DFT results

Q: What does rev-vdW-DF2 give for the band of the bend of OH bonded to Si (the highest in wavenumber of 3 such; one mode per cell) at the reacting site before the step Hf-O-H* + ZrCl4 → Hf-O-ZrCl3* + HCl (earlier: HfCl4 binds at O-H and loses Cl as HCl, then H2O replaces the grafted group's Cl with OH, releasing HCl (three times)) on α-cristobalite SiO2(101) with 4.9 single silanols per nm² (1.6 nm² cell) (remark: such values missed their lab check in r2SCAN+rVV10)?
A: The harmonic vibrational wavenumber ν̃ is 1074 1/cm.

Q: What does r2SCAN+rVV10 give for a loss peak (mostly the symmetric Si-H stretch of SiH2 bonded to Ge and Si) in the infrared difference spectrum (after less before, reacting groups only, field normal to the surface, 20 cm-1 line width) of the step SiH2* → SiH* + H* (bridging neighbouring atoms of two dimers in one row (Si and Ge)) on otherwise clean Si(001)-2×1 (2.4 nm² cell) (remark: the product may have lower forms)?
A: The harmonic vibrational wavenumber ν̃ is 2154 1/cm.